Si on C's site near the interface of nitrided SiO2 on the polar faces of 4H-SiC, 0.7 Å into the 4H-SiC from interface 1, the Si face, (0001), of 4H-SiC against nitrided SiO2, at a site bonded to 4 Si by HSE06 (remark: one site in one model) => net magnetic moment (spin only) in charge state 0 0.00 μ_B, distance from the Si atom to its nearest bonded neighbor, C, in the 0 charge state 1.892 Å, intrinsic atomic orbital charge, Si atom, q = 0 0.78 e
Si dangling bond (backed by three O) with As in place of the Si near the interface of SiO2 on Si(110), in the amorphous SiO2, 4.3 Å away from interface 2 by HSE06 (remark: one site in one model) => net magnetic moment (spin only) in charge state 0 0.00 μ_B, distance from the As atom to its nearest bonded neighbor, O, in the 0 charge state 1.735 Å, intrinsic atomic orbital charge, As atom, q = 0 1.36 e